Calculated properties

LDA run on orthorhombic Mg2MnSe3 (Imm2), at 4 GPa finished: V/N = 23 Å³/atom
r2SCAN run on tetragonal Pb2NiAsO6 (I4/mmm) finished: magnetic moment = 0.0 Bohr magnetons per atom
optB88-vdW run on montroydite (HgO), -2.4% uniaxial strain along [010], other dimensions held (remark: doubtful) finished: orientationally averaged effective hole mass (harmonic average) = 1.254 m_0
PET-OMat-S (machine-learned potential) run on NpB2Ge (R-3m) finished: V/N = 16 Å³/atom